First-principles data

[r²SCAN] L12 NbRu3 (space group Pm-3m): bulk resistivity at room temperature = 13 μΩ cm
[r²SCAN] Rb₂Sb₃Te₆ (space group C2/m): bulk resistivity at room temperature = 115 μΩ cm